compound; space group; method; remark; result
ScHfTa2C4; P2/m, #10; DFT-r2SCAN; -; elastic constant C46 14.6 GPa
Ti2Pt9Ge; P4/mmm, #123; DFT-r2SCAN; -; "elastic constant C11 339 GPa; elastic constant C12 201 GPa; elastic constant C13 197 GPa; elastic constant C33 326 GPa; elastic constant C44 88.3 GPa; elastic constant C66 115 GPa"
MoNiIr2; Pmmn, #59; DFT-r2SCAN; -; "elastic constant C11 572 GPa; elastic constant C12 189 GPa; elastic constant C13 239 GPa; elastic constant C22 550 GPa; elastic constant C23 212 GPa; elastic constant C33 506 GPa"
Nb2CoAs; P21/m; DFT-r2SCAN; -; "elastic constant C44 137 GPa; elastic constant C55 88.6 GPa; elastic constant C66 107 GPa; elastic constant C15 -22.4 GPa; elastic constant C25 4.1 GPa; elastic constant C35 -23.6 GPa"
La4BiSbSe2; P2/m, #10; r2SCAN+rVV10; -; elastic constant C46 22.7 GPa
Pd2TiIn; Fm-3m; DFT-r2SCAN; -; "elastic constant C11 169 GPa; elastic constant C12 153 GPa; elastic constant C44 66.6 GPa"
Mn8Ge; Fmmm, #69; DFT-r2SCAN; -; "elastic constant C11 157 GPa; elastic constant C12 78.6 GPa; elastic constant C13 10.9 GPa; elastic constant C22 87.5 GPa; elastic constant C23 77.0 GPa; elastic constant C33 151 GPa"
Rb2CeUN4; P2/m, #10; DFT-r2SCAN; -; "elastic constant C11 231 GPa; elastic constant C12 113 GPa; elastic constant C13 24.7 GPa; elastic constant C22 196 GPa; elastic constant C23 23.0 GPa; elastic constant C33 131 GPa"
Sc3RhGa5; Amm2, #38; DFT-r2SCAN; -; "elastic constant C11 165 GPa; elastic constant C12 49.3 GPa; elastic constant C13 75.4 GPa; elastic constant C22 181 GPa; elastic constant C23 63.3 GPa; elastic constant C33 201 GPa"
C14H18BrClN2; P-1, #2; r2SCAN+rVV10; -; "elastic constant C11 20.9 GPa; elastic constant C12 12.7 GPa; elastic constant C13 8.5 GPa; elastic constant C22 14.5 GPa; elastic constant C23 7.1 GPa; elastic constant C33 19.1 GPa"
Ca4Au10In3; Cmce, #64; DFT-r2SCAN; -; "elastic constant C11 108 GPa; elastic constant C12 65.3 GPa; elastic constant C13 60.9 GPa; elastic constant C22 124 GPa; elastic constant C23 67.5 GPa; elastic constant C33 125 GPa"
Y5Ag; C2/m; DFT-r2SCAN; -; "elastic constant C11 84.6 GPa; elastic constant C12 25.4 GPa; elastic constant C13 22.7 GPa; elastic constant C22 88.5 GPa; elastic constant C23 28.9 GPa; elastic constant C33 65.7 GPa"
NiFeO3; R3, #146; r2SCAN+U; -; "elastic constant C11 331 GPa; elastic constant C12 146 GPa; elastic constant C13 120 GPa; elastic constant C33 273 GPa; elastic constant C44 92.3 GPa; elastic constant C14 3.0 GPa"
SrCa7Mn5Ti3O23; P1, #1; r2SCAN+U; -; "elastic constant C11 275 GPa; elastic constant C12 125 GPa; elastic constant C13 110 GPa; elastic constant C22 294 GPa; elastic constant C23 109 GPa; elastic constant C33 261 GPa"
pilsenite (Bi4Te3); R-3m, #166; r2SCAN+rVV10; -; "elastic constant C11 78.1 GPa; elastic constant C12 20.4 GPa; elastic constant C13 25.8 GPa; elastic constant C33 41.3 GPa; elastic constant C44 30.2 GPa; elastic constant C14 16.6 GPa"
MgIr2Al2; P4/mbm; DFT-r2SCAN; elastically unstable; "elastic constant C11 196 GPa; elastic constant C12 226 GPa; elastic constant C13 84.9 GPa; elastic constant C33 434 GPa; elastic constant C44 87.9 GPa; elastic constant C66 51.7 GPa"